First-principles data

With MS2, we obtain for cubic HfO2 [Fm-3m] (at 12 GPa) a calculated minimum direct band gap of 4.111 eV. In the lab, HfO2 (phase not stated) at ambient pressure shows a smallest direct gap of 5.9 eV.

Calculations on BaPbZr2O6 [Pmm2] (-3% biaxial strain in the (001) plane) with vdW-DF yield a calculated minimum direct band gap of 3.740 eV.